Computed values

Zr3Ba4Te10 (I4/mmm, No. 139) by vdW-DF2 -> DOS within ~0.4 eV of EF 0.233 states/eV per atom
Sc2AsTe (P63/mmc, No. 194) by MACE-MPA-0 (machine-learned potential) -> formation enthalpy -1.4 eV atom⁻¹
MnFe3PtNi3 (Imm2), -0.5% biaxial strain in the (001) plane by r2SCAN -> longest Fe bond length in the first coordination shell 2.629 angstrom, out-of-plane strain normal to (001) 0.570 %
Al3InBN5 (Cm, No. 8) by HSE06 -> formation enthalpy -1.0 eV atom⁻¹
ZrSe2O6 (P-3m1, No. 164), +3% (0001) biaxial strain by r2SCAN+D3(BJ) -> harmonic mean of the directional hole effective masses 1.877 m0, average of the two in-plane principal stresses (tension taken as positive) 5.550 GPa
GaInN2 (P-3m1, No. 164) by r2SCAN (remark: doubtful) -> harmonic mean of the directional hole effective masses 0.677 m0
4H-ZnS, -3% uniaxial strain parallel to [1-100] by HSE06 -> calculated band gap 3.3 eV; vs expt.: unstrained ZnS (4H, P63mc): band gap 3.85 eV
MnAgKCl6 (P312, No. 149) by HISS -> harmonic mean of the directional hole effective masses 3.886 m0, largest atomic spin magnetic moment 3.367 μB
Sn2PdAuNi8 (P3m1, No. 156) by r2SCAN (remark: doubtful: it includes the strain energy of another functional's geometry) -> formation enthalpy 0.0 eV atom⁻¹
CO2 (Pnma, No. 62), under 2 GPa pressure by r2SCAN+D3(BJ) -> conduction-band effective mass 0.92 m0
Mn3ReHf2 (R-3m, No. 166) by optB86b-vdW -> formation enthalpy -0.3 eV atom⁻¹
YInS3 (Cmc21) by rev-vdW-DF2 -> strong-absorption onset (α = 10 μm⁻¹) 2.774 eV, optical reflectance for 589 nm light 24.90 %, RI at 589 nm 2.990, extinction coefficient at 589 nm 0.077, RI at 193 nm 2.141, extinction coefficient at 193 nm 1.876
SnVTeS2Se (Cm, No. 8), in the unit cell of NbSnTeS2Se by r2SCAN+rVV10 -> DOS within ~0.4 eV of EF 0.462 states/eV per atom, spin polarization near the Fermi level 42.18 %, largest atomic spin magnetic moment 1.406 μB
PdAu (R-3m) by SevenNet-l3i5 (machine-learned potential) -> formation enthalpy -0.1 eV atom⁻¹
InPt5Ge (P4/mmm, No. 123) by PBEsol -> wavenumber of the lowest-lying optical phonon at the Brillouin zone centre (negative if imaginary) 68.82 1/cm
BiCa4S2Cl (I4/mmm, No. 139) by WC -> Debye temperature derived from elastic moduli 312.3 K
PbSnCu4S4Se2 (Cm, No. 8) by BEEF-vdW (remark: doubtful: it includes the strain energy of another functional's geometry) -> formation enthalpy -0.3 eV atom⁻¹
HgN3 (P21/c), at 2 GPa by r2SCAN+D4 -> calculated band gap 2.5 eV
TaNb3Co2Si4 (Cm) by r2SCAN+rVV10 -> DOS within ~0.2 eV of EF 0.588 states/eV per atom
MgMnSi (P4/nmm), -1.2% uniaxial strain along [001] by HSE06 -> DOS within ~0.2 eV of EF 0.291 states/eV per atom, spin polarization near the Fermi level 8.79 %, largest atomic spin magnetic moment 3.340 μB
Zn2Mg3S2Te3 (Imm2, No. 44) by PBEsol -> volume 27 A^3/atom
SnHgSeTe (P63mc, No. 186), under 4.5 GPa pressure by r2SCAN+rVV10 -> relative change in volume ΔV/V0 -12.99 %
GeAs4STe6 (P-3m1, No. 164), +1% (0001) biaxial strain by HSE06 -> calculated band gap 0.5 eV
YMg2SbO6 (R3, No. 146) by HSEsol -> calculated minimum vertical band gap 5.464 eV, harmonic mean of the directional hole effective masses 3.290 m0